Crystal & Space group & Case & Method & Remark & Result \\
\hline
Cd1 Ni6 O8 Sr1 & #200 & - & DFT-r2SCAN & - & atomic volume 10.3 Å^3/atom \\
wolframite-type InTaO₄ & - & P_O (next to 1 In and 2 Ta), 6.25% P & DFT-r2SCAN & - & M_tot per cell 1 μB; highest spin magnetic moment among all atomic sites 0.429 μB \\
TiCuSb & I4/mmm & (001) surface, 13.4 Å film & DFT-HSE06 & - & density of states N(E) averaged over approximately EF ± 0.2 eV 0.504 states/eV per atom \\
Cl6 K3 Y1 & #148 & - & DFT-PBEsol & - & lattice parameter a 7.758 Å; c lattice constant 18.41 Å; density 2.175 g/cm³; mean distance to the closest neighbouring atom 2.763 Å; average nearest-neighbor distance around K (CN = 6) 3.146 Å \\
Ba1 Ni1 O3 & #186 & - & evGW0@r²SCAN & - & computed energy gap 3.38 eV \\
Br1 F2 Na1 Sn1(010) & #11 & 4.0 Å film & HSE12s & - & EA 1.66 eV \\
D03 Fe₃Ga & - & Zn_Ga, 1 in 8 & DFT (LDA) & - & density of states N(E) averaged over approximately EF ± 0.4 eV 1.067 states/eV per atom; spin polarization P close to the Fermi level -29.67 %; M_tot per cell 48.59 μB; highest spin magnetic moment among all atomic sites 2.348 μB \\
Nb12 Ta2 Ti1 & #87 & - & DFT-PBEsol & - & speed of sound (shear waves, polycrystal) 2.020 km/s; θD from the mean sound velocity 262.4 K \\
Ca1 Te3 Y2(11-20) & #164 & 4.4 Å film & DFT-r2SCAN & - & mean distance to the closest neighbouring atom 2.973 Å; distance between the top and bottom atomic planes of the slab 3.161 Å; minimum distance between any two atoms 2.964 Å \\
Fe3 P1 W2 & #194 & - & PBEsol+DMFT & - & largest paramagnetic-state d-shell local moment at long times 0.803 μB; largest instantaneous d-electron local moment 1.912 μB \\
Al3 In1 N2 P2(11-20) & #156 & 8.8 Å film & DFT-PBEsol & - & ionisation energy 4.74 eV \\
Pb8Te & I4/mmm & (001) surface, 5.0 Å film & DFT-PBEsol & doubtful & density of states N(E) averaged over approximately EF ± 0.2 eV 0.228 states/eV per atom \\